DFT results

With r2SCAN+rVV10//rev-vdW-DF2, we obtain for the CCHC/Ru(10-15) adsorption system (remark: the same calculation in rev-vdW-DF2 missed its lab check) a formation energy relative to CH4(g) and H2(g) of 3.36 eV.